Simulation summary

Q: What does LDA give for neutral B_P in B5N3P2 (Imm2) (cell size N_atoms = 70)?
A: The computed largest energy gap near the Fermi level is 0.697 eV and the computed E_gap (HOMO-LUMO) is 0.697 eV.

Q: What does HSE06 give for a neutral V-on-Ni antisite (next to 2 Ni, 4 V and 6 Zr) in ZrVNi (Amm2) (36-atom cell)?
A: The D(E) averaged from about 0.4 eV below to about 0.4 eV above EF is 0.795 states/eV per atom.

Task: estimate the r2SCAN-L result for Bi_Ta in TaSi4C5 (P3m1) (1/4 substitution) (remark: doubtful: it includes the strain energy of another functional's geometry).
Answer: substitution energy E_sub 4.22 eV

Q: What does PBEsol give for Cu3Sn (P63/mmc)?
A: The D(E) averaged from about 0.4 eV below to about 0.4 eV above EF is 0.258 states/eV per atom.

Q: What does r2SCAN-L give for a neutral Fr vacancy (12-fold site) in Fr3IrF6 (Fm-3m) (40-atom cell, from the pure elements) (remark: doubtful: it includes the strain energy of another functional's geometry)?
A: The energy of formation is 2.86 eV.

Q: What does optPBE-vdW give for a neutral Te-on-Hf antisite in Hf2NbTe2 (I4/mmm) (25-atom cell, from the pure elements) (remark: doubtful: it includes the strain energy of another functional's geometry)?
A: The energy of formation is 1.22 eV.

Task: estimate the HSE06 result for Sr_La (site 1 of 2) in cubic lanthanum sesquioxide (Ia-3) (1/16 substitution).
Answer: computed largest energy gap near the Fermi level 4.909 eV and computed E_gap (HOMO-LUMO) 0.000 eV
In the lab, La2O3 (C-form, Ia-3) shows an optical gap of 5.6 eV (film, onset of strong absorption, UV absorption edge).

Task: estimate the r2SCAN result for a (100)-oriented surface of MgLaY (I4mm) (7.5 Å thick film).
Answer: work function φ 2.90 eV

Q: What does r2SCAN give for neutral Si_V in V2MoSi (P42/mmc) (relative to the pure elements, supercell of 32 atoms)?
A: The energy of formation is 1.14 eV.

Task: estimate the HISS result for a neutral Mg vacancy (14-fold site) in Mg4Pd3Au (R-3m) (32-atom cell).
Answer: D(E) averaged from about 0.4 eV below to about 0.4 eV above EF 0.277 states/eV per atom

Task: estimate the PBEsol result for a neutral Co vacancy (site 1 of 4) in TiTaCo4Pt2 (Pmm2) (32-atom cell).
Answer: D(E) averaged from about 0.4 eV below to about 0.4 eV above EF 0.823 states/eV per atom, spin polarization P close to the Fermi level -40.99 %, total spin moment ms of the cell 8.459 Bohr magnetons and largest atomic spin magnetic moment 1.141 Bohr magnetons

Q: What does v2-sregTM give for the (010) surface of Sc5GeS5 (C2/m) (7.8 Å film)?
A: The computed bandgap energy is 0.00 eV.

Task: estimate the HSE06 result for CaMgZn2Al (I-4m2) (remark: doubtful: it includes the strain energy of another functional's geometry).
Answer: formation energy -0.19 eV per atom

Task: estimate the SOGGA result for BaCaAu2 (P4/mmm).
Answer: D(E) averaged from about 0.2 eV below to about 0.2 eV above EF 0.680 states/eV per atom and Fermi-surface average of vF 5.118 10⁵ m/s

Task: estimate the r2SCAN+D4 result for neutral V_Cl (6-fold site) in rubidium copper trichloride (I4/mmm) (relative to the pure elements, supercell of 40 atoms).
Answer: energy of formation 1.01 eV

Q: What does PET-OMAD-S (machine-learned potential) give for Lu_Pt in hexagonal PtSn (1/16 substitution)?
A: The substitution energy E_sub is 1.00 eV.